First-principles data

## GaPSe4 (P-42c), Se-site Sb, on 1 of 32 sublattice sites
LDA results
net spin magnetisation per cell: 1 μB
max. atomic spin moment ms: 0.127 μB